First-principles data

formula & case & method & remark & result \\
\hline
TiN (100), bare & reaction Si2Cl6 → SiCl3* + SiCl3*, supercell area 1.16 nm², p$_{gas}$ = 10 Pa & transition-state theory on optB88-vdW//r2SCAN+rVV10 & r2SCAN+rVV10 missed its lab check on sticking probabilities; the adsorbed molecule has a nearly broken bond; the product can fall back, so it assumes a further step that takes 1 s & log10 of the net rate per site in s⁻¹, ignoring competing reactions (250 °C) 0.4; log10 of the net rate per site in s⁻¹, ignoring competing reactions (350 °C) 0.3 \\
bare copper(111) & reaction [C6H6N]* + Ru(EtCp)(dmpd) → dmpd* + [C6H6N]Ru(EtCp) (Ru(EtCp)(dmpd) = (2,4-dimethylpentadienyl)(ethylcyclopentadienyl)ruthenium) at a full inhibitor layer of aniline (bound by aniline → C6H6N* + ½ H2; 5.4 per nm²), supercell area 1.48 nm², p$_{gas}$ = 10 Pa & transition-state theory on optB88-vdW//r2SCAN+rVV10 & not checked against measurements; a surface atom is drawn up, over an unknown barrier; from a constrained structure, not a true saddle; with estimated vibrations & log10 of the rate constant of the reaction from the adsorbed state in s⁻¹ (250 °C) -19.2 \\